Computed values

ZrW$_3$S$_4$Se$_4$ [P$\bar{6}$m2] (biaxial ε$_∥$ = +2.4%, (0001) plane) was studied in rSCAN, where its density of states within about 0.4 eV of the Fermi level equals 0.139 states/eV per atom. PdFe$_2$MnB$_2$ [Cmm2] (lattice parameters set to MnFe$_2$CoB$_2$ values) was studied in PBEsol, where its net magnetic moment equals 0.7 μB per atom. Within WC, cubic NiLaO$_3$ is found to have a density of states within about 0.2 eV of the Fermi level of 0.251 states/eV per atom. rock-salt LaTe [Fm-3m] was studied in PBEsol, where its elastic constant C44 equals 6.68 GPa and its Poisson's ratio (Hill average) equals 0.341.